DFT results

ZrNbSiC (space group P-6m2) / PET-MAD-S 1.6 (machine-learned potential) / elastic constant C44 145.7 GPa / Poisson's ratio (Hill average) 0.260 / longitudinal speed of sound in a polycrystal 7.096 km/s / transverse speed of sound in a polycrystal 4.040 km/s / elastic Debye temperature 542.0 K
In2Al2PSb3 (space group P-4m2) / PET-OMAD-S (machine-learned potential) / elastic constant C44 33.96 GPa / Poisson's ratio (Hill average) 0.277 / Vickers hardness (empirical estimate) 3.940 GPa / longitudinal speed of sound in a polycrystal 4.196 km/s / transverse speed of sound in a polycrystal 2.331 km/s / elastic Debye temperature 250.5 K
Ta3Cu2 (space group I4/mmm) / SevenNet-0 (machine-learned potential) / elastic constant C44 36.66 GPa / Poisson's ratio (Hill average) 0.442 / longitudinal speed of sound in a polycrystal 4.088 km/s / transverse speed of sound in a polycrystal 1.317 km/s / elastic Debye temperature 177.2 K
BaCaGa (space group I4mm) / PET-OMAD-S (machine-learned potential) / elastic constant C44 14.27 GPa / Poisson's ratio (Hill average) 0.241 / longitudinal speed of sound in a polycrystal 3.035 km/s / transverse speed of sound in a polycrystal 1.772 km/s / elastic Debye temperature 180.4 K
RbCdYCl6 (space group P312) / PET-MAD-S 1.6 (machine-learned potential) / elastic constant C44 7.11 GPa / highest zone-centre vibration of the computed cell 260.7 cm⁻¹ / Poisson's ratio (Hill average) 0.316 / longitudinal speed of sound in a polycrystal 2.865 km/s / transverse speed of sound in a polycrystal 1.487 km/s / elastic Debye temperature 154.5 K
AgHg2InS4 (space group I-42m) / PET-MAD-S 1.6 (machine-learned potential) / elastic constant C44 17.59 GPa / Poisson's ratio (Hill average) 0.403 / longitudinal speed of sound in a polycrystal 3.356 km/s / transverse speed of sound in a polycrystal 1.351 km/s / elastic Debye temperature 155.1 K
SrNiSnN (space group P4/nmm) / DFT (PBEsol) / elastic constant C44 17.09 GPa / Poisson's ratio (Hill average) 0.353 / longitudinal speed of sound in a polycrystal 4.515 km/s / transverse speed of sound in a polycrystal 2.152 km/s / elastic Debye temperature 275.1 K
Zn2Cd4SeTe5 (space group P3m1) / PET-MAD-S 1.6 (machine-learned potential) / elastic constant C44 11.95 GPa / Poisson's ratio (Hill average) 0.336 / longitudinal speed of sound in a polycrystal 3.319 km/s / transverse speed of sound in a polycrystal 1.649 km/s / elastic Debye temperature 173.8 K
Ba2Ag2SeTeF2 (space group P4mm) / PET-MAD-S 1.6 (machine-learned potential) / elastic constant C44 27.35 GPa / Poisson's ratio (Hill average) 0.294 / longitudinal speed of sound in a polycrystal 3.490 km/s / transverse speed of sound in a polycrystal 1.886 km/s / elastic Debye temperature 217.8 K
NaTaO2 (space group P63/mmc) / MACE-MPA-0 (machine-learned potential) / elastic constant C44 94.55 GPa / Poisson's ratio (Hill average) 0.242 / longitudinal speed of sound in a polycrystal 5.926 km/s / transverse speed of sound in a polycrystal 3.459 km/s / elastic Debye temperature 514.0 K
ordered Mg0.25Hg0.75Se0.75Te0.25 (space group P3m1) / MACE-MPA-0 (machine-learned potential) / elastic constant C44 12.79 GPa / Poisson's ratio (Hill average) 0.340 / longitudinal speed of sound in a polycrystal 2.963 km/s / transverse speed of sound in a polycrystal 1.460 km/s / elastic Debye temperature 154.5 K
CaZnAsH (space group R-3m) / PET-MAD-S 1.6 (machine-learned potential) / elastic constant C44 40.33 GPa / Poisson's ratio (Hill average) 0.180 / longitudinal speed of sound in a polycrystal 5.127 km/s / transverse speed of sound in a polycrystal 3.201 km/s / elastic Debye temperature 402.4 K
CuAu2Zn (space group P4/mmm) / MACE-MPA-0 (machine-learned potential) / elastic constant C44 55.25 GPa / Poisson's ratio (Hill average) 0.408 / longitudinal speed of sound in a polycrystal 3.342 km/s / transverse speed of sound in a polycrystal 1.315 km/s / elastic Debye temperature 177.8 K
ScAuIn5 (space group P4/mmm) / PET-OMAD-S (machine-learned potential) / elastic constant C44 10.53 GPa / Poisson's ratio (Hill average) 0.412 / longitudinal speed of sound in a polycrystal 3.100 km/s / transverse speed of sound in a polycrystal 1.200 km/s / elastic Debye temperature 142.8 K
NbPd (space group P4/mmm) / PET-OMAD-S (machine-learned potential) / elastic constant C44 115.4 GPa / Poisson's ratio (Hill average) 0.300 / longitudinal speed of sound in a polycrystal 5.315 km/s / transverse speed of sound in a polycrystal 2.843 km/s / elastic Debye temperature 377.5 K
RbCu3O2 (space group P-3m1) / MACE-MPA-0 (machine-learned potential) / elastic constant C44 3.66 GPa / Poisson's ratio (Hill average) 0.362 / longitudinal speed of sound in a polycrystal 3.018 km/s / transverse speed of sound in a polycrystal 1.405 km/s / elastic Debye temperature 173.0 K
Mg3AlGaS6 (space group R3m) / MACE-MPA-0 (machine-learned potential) / elastic constant C44 14.05 GPa / Poisson's ratio (Hill average) 0.363 / longitudinal speed of sound in a polycrystal 5.612 km/s / transverse speed of sound in a polycrystal 2.601 km/s / elastic Debye temperature 313.4 K
ordered Hg0.75Zn0.25S0.25Te0.75 (space group R3m) / DFT (PBEsol) / elastic constant C44 13.29 GPa / Poisson's ratio (Hill average) 0.352 / longitudinal speed of sound in a polycrystal 3.007 km/s / transverse speed of sound in a polycrystal 1.438 km/s / elastic Debye temperature 154.2 K
La4Y2O9 (space group P-3m1) / MACE-MPA-0 (machine-learned potential) / elastic constant C44 61.24 GPa / Poisson's ratio (Hill average) 0.391 / longitudinal speed of sound in a polycrystal 4.920 km/s / transverse speed of sound in a polycrystal 2.081 km/s / elastic Debye temperature 280.1 K
TiTaW2Mo4 (space group P4/mmm) / PET-MAD-S 1.6 (machine-learned potential) / elastic constant C44 79.46 GPa / Poisson's ratio (Hill average) 0.301 / longitudinal speed of sound in a polycrystal 4.935 km/s / transverse speed of sound in a polycrystal 2.632 km/s / elastic Debye temperature 346.9 K
IrCu7 (space group P4/mmm) / PET-OMAD-S (machine-learned potential) / elastic constant C44 97.47 GPa / Poisson's ratio (Hill average) 0.361 / longitudinal speed of sound in a polycrystal 4.625 km/s / transverse speed of sound in a polycrystal 2.159 km/s / elastic Debye temperature 318.6 K
KGaH (space group R-3m) / MACE-MPA-0 (machine-learned potential) / elastic constant C44 12.28 GPa / Poisson's ratio (Hill average) 0.247 / longitudinal speed of sound in a polycrystal 3.623 km/s / transverse speed of sound in a polycrystal 2.100 km/s / elastic Debye temperature 248.4 K
Cd2HgS2Te (space group P3m1) / DFT (PBEsol) / elastic constant C44 12.23 GPa / Poisson's ratio (Hill average) 0.371 / longitudinal speed of sound in a polycrystal 3.415 km/s / transverse speed of sound in a polycrystal 1.547 km/s / elastic Debye temperature 171.2 K
TiAuGa2 (space group P4/mmm) / MACE-MPA-0 (machine-learned potential) / elastic constant C44 54.72 GPa / Poisson's ratio (Hill average) 0.314 / longitudinal speed of sound in a polycrystal 4.305 km/s / transverse speed of sound in a polycrystal 2.242 km/s / elastic Debye temperature 295.9 K
CoFeO3 (space group R3c) / SevenNet-0 (machine-learned potential) / elastic constant C44 46.89 GPa / Poisson's ratio (Hill average) 0.300 / longitudinal speed of sound in a polycrystal 5.552 km/s / transverse speed of sound in a polycrystal 2.969 km/s / elastic Debye temperature 458.3 K
PtGaSi (space group F-43m) / DFT (PBEsol) / elastic constant C44 29.22 GPa / Drude plasma energy (mean over directions) 7.099 eV / resistivity times mean free path, ρλ (mean over directions) 9.995 10⁻¹⁶ Ω m² / Poisson's ratio (Hill average) 0.424 / longitudinal speed of sound in a polycrystal 4.278 km/s / transverse speed of sound in a polycrystal 1.556 km/s
ordered InAs0.2Sb0.8 (space group I-4m2) / PET-MAD-S 1.6 (machine-learned potential) / elastic constant C44 29.68 GPa / Poisson's ratio (Hill average) 0.291 / Vickers hardness (empirical estimate) 3.353 GPa / longitudinal speed of sound in a polycrystal 3.664 km/s / transverse speed of sound in a polycrystal 1.988 km/s / elastic Debye temperature 204.7 K
SrZrRh2 (space group P4/mmm) / PET-OMat-S (machine-learned potential) / elastic constant C44 28.69 GPa / Poisson's ratio (Hill average) 0.324 / longitudinal speed of sound in a polycrystal 4.303 km/s / transverse speed of sound in a polycrystal 2.197 km/s / elastic Debye temperature 267.1 K
MnIr2Al3 (space group P4/mmm) / PET-OMat-S (machine-learned potential) / elastic constant C44 125.2 GPa / Poisson's ratio (Hill average) 0.247 / longitudinal speed of sound in a polycrystal 5.282 km/s / transverse speed of sound in a polycrystal 3.063 km/s / elastic Debye temperature 426.4 K
ordered In0.25Al0.75Sb0.25As0.75 (space group P3m1) / PET-OMAD-S (machine-learned potential) / elastic constant C44 25.19 GPa / Poisson's ratio (Hill average) 0.286 / Vickers hardness (empirical estimate) 4.436 GPa / longitudinal speed of sound in a polycrystal 4.732 km/s / transverse speed of sound in a polycrystal 2.590 km/s / elastic Debye temperature 291.3 K
FeCoSi4 (space group I422) / PET-OMat-S (machine-learned potential) / elastic constant C44 85.37 GPa / highest zone-centre vibration of the computed cell 410.9 cm⁻¹ / Poisson's ratio (Hill average) 0.277 / longitudinal speed of sound in a polycrystal 7.494 km/s / transverse speed of sound in a polycrystal 4.165 km/s / elastic Debye temperature 598.8 K
SrIr2O6 (space group P-31m) / MACE-MPA-0 (machine-learned potential) / elastic constant C44 26.32 GPa / Poisson's ratio (Hill average) 0.339 / longitudinal speed of sound in a polycrystal 4.138 km/s / transverse speed of sound in a polycrystal 2.045 km/s / elastic Debye temperature 279.4 K